a-InGaZnO₄ at a low density of 5.53 g/cm³, O atom (bonded to 2 In and 3 Zn; 3.54 Å from the defect) at an O vacancy holding one H (charge -1; as H on metal; the missing O was bonded to 1 In, 1 Ga and 1 Zn; nearest metals Ga at 1.8 Å, Zn at 1.9 Å, In at 2.6 Å, Ga at 2.8 Å and Ga at 3.4 Å) by HSE06 on r²SCAN geometries (remark: such values missed their lab check; a learned potential made the glass; metals trap two of the electrons, and in HSE06 such forms are almost never as stable as charge +1) -> ¹⁷O C_Q -1.48 MHz